Simulation summary

Task: estimate the PBEsol result for tetragonal PbGeTe4 (space group #97) ((001) in-plane biaxial strain of +0.5%).
Answer: density of states N(E) averaged over approximately E_F ± 0.2 eV 0.216 states/eV per atom

Task: estimate the HSE06 result for rhombohedral SrBa3S4 (space group #166) (keeping the SrPb3S4 lattice).
Answer: computed E_gap 2.80 eV